First-principles data

wurtzite MgO (P6<sub>3</sub>mc), (11-20) surface plane, 5.0 Å slab / PBEsol / surface energy: 1.5 J/m²; vs experimental value: MgO (Fm-3m): mean surface energy 1 J/m² (298 K, in vacuum)
B1 AgCl, (001) surface plane, 8.2 Å slab / r²SCAN (remark: doubtful: it includes the strain energy of another functional's geometry) / surface energy: 0.2 J/m²
TiWO<sub>5</sub> (Pmn2<sub>1</sub>), (100) surface plane, 9.4 Å slab / PBE (remark: doubtful: it includes the strain energy of another functional's geometry) / surface energy: 0.7 J/m²
HgTe (P3221), (10-10) surface, 17.8 Å film / PBE / surface energy: 0.2 J/m²
VWGe<sub>2</sub>Si<sub>2</sub> (P4/mmm), (110) surface plane, 6.8 Å slab / PBEsol / surface energy: 2.2 J/m²
face-centered cubic Li, (110) surface plane, 7.6 Å slab / PBE (remark: doubtful: it includes the strain energy of another functional's geometry) / surface energy: 0.5 J/m²
ilmenite-type ZnSnO<sub>3</sub> (R-3), (0001) surface plane, 14.3 Å slab / PBE / surface energy: 0.3 J/m²
Zr<sub>3</sub>C<sub>2</sub> (R-3c), (0001) surface plane, 5.4 Å slab / PBE (remark: doubtful: it includes the strain energy of another functional's geometry) / surface energy: 2.6 J/m²
Hf<sub>2</sub>ZrCN<sub>2</sub> (P-3m1), (10-10) surface plane, 5.6 Å slab / MACE-MPA-0 (machine-learned potential) / surface energy: 2.7 J/m²
trigonal Y<sub>2</sub>O<sub>2</sub>S, (11-20) surface plane, 5.7 Å slab / MACE-MPA-0 (machine-learned potential) / surface energy: 1.2 J/m²
TiNiGe2 (Pmn21), (100) surface, 7.7 Å film / LDA (remark: doubtful: it includes the strain energy of another functional's geometry) / surface energy: 1.5 J/m²
thortveitite-type In<sub>2</sub>Ge<sub>2</sub>O<sub>7</sub>, (110) surface plane, 15.7 Å slab / PBEsol / surface energy: 1.0 J/m²
ScCu<sub>3</sub>In<sub>2</sub>O<sub>6</sub> (C2/m), (010) surface plane, 4.9 Å slab / SevenNet-0 (machine-learned potential) / surface energy: 0.8 J/m²
vacancy-ordered double perovskite Cs<sub>2</sub>SnI<sub>6</sub>, (111) surface plane, 20.0 Å slab / PBE (remark: doubtful: it includes the strain energy of another functional's geometry) / surface energy: 0.0 J/m²
ZrNb<sub>3</sub>C<sub>4</sub> (R-3m), (11-20) surface plane, 6.4 Å slab / PBEsol / surface energy: 3.4 J/m²
CuSe (F-43m), (110) surface, 7.6 Å film / PBE+D3 (remark: doubtful: it includes the strain energy of another functional's geometry) / surface energy: 0.7 J/m²
TiNb<sub>4</sub>AlC<sub>2</sub> (P-6m2), (11-20) surface plane, 4.6 Å slab / vdW-DF-cx (remark: doubtful: it includes the strain energy of another functional's geometry) / surface energy: 2.9 J/m²
C40 CrSi<sub>2</sub>, (0001) surface plane, 4.2 Å slab / SevenNet-0 (machine-learned potential) / surface energy: 1.5 J/m²
TiTaAl4 (Amm2), (010) surface, 3.9 Å film / PBE / surface energy: 2.0 J/m²
YPd<sub>2</sub>Sb<sub>2</sub> (P4/nmm), (100) surface plane, 6.7 Å slab / PBEsol (remark: doubtful: it includes the strain energy of another functional's geometry) / surface energy: 0.8 J/m²
HfTiSi2 (Pmn21), (100) surface, 9.2 Å film / vdW-DF-cx (remark: doubtful: it includes the strain energy of another functional's geometry) / surface energy: 2.3 J/m²
ZrVC<sub>2</sub> (P4/mmm), (110) surface plane, 6.7 Å slab / PET-OMat-S (machine-learned potential) / surface energy: 1.1 J/m²
TiVO<sub>4</sub> (Cmmm), (100) surface plane, 9.8 Å slab / PBE / surface energy: 0.5 J/m²
2-MnP<sub>4</sub> (P-1), (010) surface plane, 21.4 Å slab / PBEsol (remark: doubtful) / surface energy: 1.1 J/m²